compound  symmetry  theory  calculated band gap [eV]
triclinic Au2CuBiO4  P1  PBE0  1.64